DFT (PBE) predicts that a (0001)-oriented surface of hcp zinc (11.6 Å film) (remark: doubtful: it includes the strain energy of another functional's geometry) has a surface formation energy of 0.2 J/m^2. Experimentally, it has a surface energy of 0.575 J/m² (hcp, single crystal, (0001) face, cleavage).
DFT (PBE) predicts that a (111)-oriented surface of vacancy-ordered double perovskite cesium hexachlorotungstate(IV) (6.1 Å film) has a surface formation energy of 0.1 J/m^2.
DFT (PBEsol) predicts that a (100)-oriented surface of PtPdSi2 (Pmn21) (7.1 Å film) has a surface formation energy of 1.7 J/m^2.
rigid-ion Morse (force field) gives the (10-11) surface of ilmenite-type ZnTiO3 (R-3) (8.4 Å film) a surface formation energy of 1.7 J/m^2.
DFT (r2SCAN) gives a (100)-oriented surface of Rh3Co2Al5 (C2/m) (6.0 Å film) (remark: doubtful: it includes the strain energy of another functional's geometry) a surface formation energy of 2.5 J/m^2.
DFT (PBE) predicts that a (100)-oriented surface of Cd2Hg3Se2Te3 (Imm2) (9.0 Å film) (remark: doubtful: it includes the strain energy of another functional's geometry) has a surface formation energy of 0.1 J/m^2.
MACE-MPA-0 (machine-learned potential) gives a (11-20)-oriented surface of CoCuAl3 (P3m1) (8.1 Å film) a surface formation energy of 1.5 J/m^2.
PW91 predicts that a (110)-oriented surface of cubic aluminum antimonide (8.8 Å film) (remark: doubtful: it includes the strain energy of another functional's geometry) has a surface formation energy of 0.6 J/m^2.
DFT (PBEsol) gives a (001)-oriented surface of FeSi-type osmium monosilicide (9.5 Å film) a surface formation energy of 3.0 J/m^2.
PET-OMat-S (machine-learned potential) gives the (010) surface of HfZrC2 (Pmmn) (7.0 Å film) a surface formation energy of 1.7 J/m^2.
PET-OMAD-S (machine-learned potential) gives a (100)-oriented surface of CGeSi4 (Imm2) (7.2 Å film) a surface formation energy of 1.2 J/m^2.
PBE+D3(BJ) predicts that a (110)-oriented surface of rubidium bromide (Pm-3m) (5.6 Å film) (remark: doubtful: it includes the strain energy of another functional's geometry) has a surface formation energy of 0.3 J/m^2.